compound  space group  case  theory  remark  result
trigonal CaYPd2As2  P-3m1  -  TM  -  volume 20.3 Å³ per atom
tetragonal YCrGa5  P4/mmm  spin-paired calculation  rMS-RPBEl  -  mean density of states in a window of roughly ±0.4 eV centred on EF 0.739 states/eV per atom; ΔE vs. ferromagnetic start 673.6 meV per Cr atom
rhombohedral LaGaO3  R-3c  +3.6% shear strain between [0001] and [1-100]  r²SCAN  -  E_strain 4.029 meV atom⁻¹; shear component of the stress tensor 3.038 GPa
Cd2Zn5S7  R3m  -  optB88-vdW  doubtful: it includes the strain energy of another functional's geometry  formation energy from the elements -0.90 eV/atom
tetragonal Nb5MoSn2  P-4m2  -3% equibiaxial strain in (001)  PET-OMat-S (machine-learned potential)  -  volume 17.8 Å³ per atom
monoclinic TaNb4Ru5  P2/m  at 2.5 GPa  r²SCAN  -  largest Ta–ligand distance in the first coordination shell 2.657 Å; relative volume variation -0.981 %
cubic NbAgCu4  F-43m  -  HISS  without LO-TO splitting  ω_max(Γ) 348 cm^-1
TaMo3Se6Te2  Cm  +2% uniaxial strain along [100], other dimensions held  HSE06+D3(BJ)  -  theoretical energy gap 0.00 eV